First-principles data

We ran HSE06 on K2(OH)Br(1 0 0) surface (P2_1/m, No. 11) (O termination above 2 K, from the bulk band edges) and found that its electron affinity (EA) is 0.47 eV.
When CsSmSiS4(0 0 1) surface (P2_12_12_1, No. 19) (Cs termination above S, from the bulk band edges) is calculated with HSE06 (remark: 4f levels left out), the electron affinity (EA) is 0.62 eV.
We ran HSE06 on LiYSiO4(1 2 -1) surface (P2_1/c, No. 14) (O termination above O and 2 O, from the bulk band edges) and found that its electron affinity (EA) is 1.34 eV.
We ran r2SCAN on YBiO4(0 1 0) surface (C2/c, No. 15) (2 O termination above Y, from the bulk band edges) and found that its electron affinity (EA) is 6.62 eV.
When the (10-2) surface of BaVO2(PO4) (P21/c) (ending in O over O, from the bulk band edges) is calculated with HSE06, the electron affinity (EA) is 3.90 eV.
When double perovskite Ba2YBiO6(1 0 0) surface (Fm-3m, No. 225) (Ba2O2 termination above YBiO4, from the bulk band edges) is calculated with HSE06, the electron affinity (EA) is 1.51 eV.
When CaRuO4(0 0 1) surface (Pbcn, No. 60) (O termination above O and CaRu, from the bulk band edges) is calculated with r2SCAN, the electron affinity (EA) is 5.48 eV.
We ran r2SCAN on SrCu(OH)4·H2O(1 0 0) surface (P2/c, No. 13) (H termination above O and H, from the bulk band edges) and found that its electron affinity (EA) is 2.14 eV.
When the (102) surface of Cu2BeSiTe4 (I-42m) (ending in Cu2BeSiTe4 over Cu2BeSiTe4, from the bulk band edges) is calculated with HSE06, the electron affinity (EA) is 4.29 eV.
When M'-ytterbium tantalate(0 0 1) surface (half a layer of O termination above O, YbTa, O and 2 O, from the bulk band edges) is calculated with HSE06, the electron affinity (EA) is 4.21 eV.
We ran r2SCAN on Zn2Si2SbAs3(1 1 -1) surface (C2, No. 5) (ZnSiSbAs termination above ZnAs, from the bulk band edges) and found that its electron affinity (EA) is 3.98 eV.
We ran HSE06 on the (001) surface of N-Nb2O5 (C2/m) (ending in 3 O over O, 3 O and 4 Nb, from the bulk band edges) and found that its electron affinity (EA) is 4.06 eV. Experimentally, Nb2O5 (phase not stated) has an electron affinity of 4.25 eV (from conduction band minimum versus vacuum).
We ran HSE06 on Ca3Si2As4(0 1 0) surface (P2_1/c, No. 14) (Ca2As termination above As, from the bulk band edges) and found that its electron affinity (EA) is 3.18 eV.
We ran HSE06 on the (0 0 1) face of strontium thiogallate (SrGa2S4) (Fddd, No. 70) (half a layer of Sr termination above S, from the bulk band edges) and found that its electron affinity (EA) is 1.02 eV.
When the (001) surface of NaMgAs (P4/nmm) (ending in Na over As, from the bulk band edges) is calculated with r2SCAN, the electron affinity (EA) is 1.36 eV.
When Rb4CuSi2O7(1 -2 1) surface (P-1, No. 2) (O (out of SiO) termination above Si (out of SiO) and RbO, from the bulk band edges) is calculated with HSE06, the electron affinity (EA) is 1.08 eV.
We ran HSE06 on Cu2GaBS4(1 1 0) surface (I-4, No. 82) (CuBS2 termination above S, from the bulk band edges) and found that its electron affinity (EA) is 3.07 eV.
When Cd2BeO3(1 1 0) surface (Cmc2_1, No. 36) (O termination above Cd, from the bulk band edges) is calculated with HSE06, the electron affinity (EA) is 3.99 eV.
We ran HSE06 on the (001) surface of BaVO3Cl (Pnma) (ending in O over BaO2, from the bulk band edges) and found that its electron affinity (EA) is 4.15 eV.
We ran HSE06 on the (1 1 0) face of magnesium heptaboride (MgB7) (Imma, No. 74) (2 B termination above B, from the bulk band edges) and found that its electron affinity (EA) is 3.76 eV.
When K3La(AsO4)2(1 0 -1) surface (P2_1, No. 4) (O termination above KO2, from the bulk band edges) is calculated with r2SCAN, the electron affinity (EA) is 1.22 eV.
We ran HSE06 on the (100) surface of SrB4S7 (Pmn21) (ending in BS2 over S, from the bulk band edges) and found that its electron affinity (EA) is 2.77 eV.
When the (2 1 1) face of indium monosulfide (InS) (I4/mmm, No. 139) (S termination above In, from the bulk band edges) is calculated with HSE06, the electron affinity (EA) is 4.28 eV.
We ran HSE06 on CdAsP(0 1 1) surface (I2_12_12_1, No. 24) (half a layer of Cd termination above As, from the bulk band edges) and found that its electron affinity (EA) is 3.23 eV.
When melilite-type Sr2MnSi2O7(1 1 0) surface (SiO termination above 2 O, from the bulk band edges) is calculated with HSE06, the electron affinity (EA) is 1.29 eV.
We ran HSE06 on the (001) surface of SrBi2Ta2O9 (I4/mmm) (ending in 2 O over Ta, from the bulk band edges) and found that its electron affinity (EA) is 3.91 eV. Experimentally, SrBi2Ta2O9 (Cmc21) has an electron affinity of 3.4 eV (film, XPS).
We ran r2SCAN+rVV10 on Mg2Sn2As3P(0 0 1) surface (C2, No. 5) (half a layer of As termination above Mg, from the bulk band edges) and found that its electron affinity (EA) is 3.63 eV.
When the (1 1 1) face of clausthalite (lead(II) selenide) (half a layer of Pb termination above Se, from the bulk band edges) is calculated with r2SCAN+rVV10, the electron affinity (EA) is 3.42 eV. Experimentally, PbSe (Fm-3m) has an electron affinity of 4.2 eV.
When SnRuTe(0 1 0) surface (P2_1/c, No. 14) (Sn termination above Te, from the bulk band edges) is calculated with HSE06, the electron affinity (EA) is 4.63 eV.
We ran HSE06 on the (1 0 1) face of itsiite (Ba2CaSi4B2O14) (SiO termination above O, from the bulk band edges) and found that its electron affinity (EA) is 0.35 eV.
When the (0 1 0) face of nickel chromate (NiCrO4) (Cmcm, No. 63) (2 O termination above Cr, from the bulk band edges) is calculated with r2SCAN+U, the electron affinity (EA) is 6.63 eV.
We ran r2SCAN on the (152) surface of CdZn4Se4S (Imm2) (ending in CdZn4Se4S over CdZn4Se4S, from the bulk band edges) and found that its electron affinity (EA) is 4.27 eV.